Simulation summary

Within r2SCAN+rVV10, In/Nb-substituted SrHfO₃ in the perovskite structure (1 Hf-site In and 1 Hf-site Nb per 8 f.u.) (stress-free P1̄ cell, most stable atomic arrangement found) (remark: not checked against measurements) is found to have a mean bond length of In of 2.140 Å, a shortest bond of In of 2.114 Å, an effective coordination number of In of 5.9, a largest displacement of In from its ideal site of 0.00 Å and a largest displacement of O from its ideal site of 0.43 Å.